Calculated properties

orthorhombic SrPbHfTiO$_{6}$ (space group Pmmm); r2SCAN+rVV10 (remark: doubtful: it includes the strain energy of another functional's geometry); ΔH$_{mix}$ relative to Sr$_{2}$HfTiO$_{6}$ (P4/mmm) and Pb$_{2}$HfTiO$_{6}$ (P4/mmm): -0.456 meV/atom